CaCuW₂O₈ (No. 2), neutral V_O defect (site 3 of 4), 36-atom supercell
functional: r²SCAN
total spin magnetic moment of the cell: 1 μB
maximum site-projected spin moment: 0.604 μB

cinnabar-type HgO, Mn_Hg defect, substitution level 1/12
functional: rVV10
remark: doubtful: the moment doesn't fit the electron count, so bands are partly filled on this k-mesh
total spin magnetic moment of the cell: 3.872 μB
maximum site-projected spin moment: 3.087 μB

ScCu₄In₃O₈ (No. 10), P_O defect (site 2 of 4), substitution level 1/16
functional: vdW-DF-cx
remark: doubtful: the moment doesn't fit the electron count, so bands are partly filled on this k-mesh
total spin magnetic moment of the cell: 0.885 μB
maximum site-projected spin moment: 0.277 μB

Na₂TlSbI₆ (No. 146), neutral V_Na defect (site 1 of 2), 30-atom supercell
functional: GGA-PBEsol
remark: doubtful: the moment doesn't fit the electron count, so bands are partly filled on this k-mesh
total spin magnetic moment of the cell: 0.555 μB
maximum site-projected spin moment: 0.092 μB